First-principles data

crystal; space group; system; functional; result
Bi3SbSeS2Te3; Cm, monoclinic; -; PBE+D3(BJ); "density 7.112 g/cm³; mean distance to the nearest neighbour 2.835 Å; lattice constant a 19.77 Å; lattice constant b 4.199 Å; lattice constant c 7.241 Å; β of the conventional cell 98.12 °"
W5Mo; Cmmm, orthorhombic; -; DFT-PBE; volume 16 Å³/atom
WS2; -; atomically thin sheet; DFT-PBEsol; ionization energy 5.8 eV
GeSi3C3Sn; P3m1; (11-20) surface, 6.7 Å film; DFT-PBEsol; work function 4.5 eV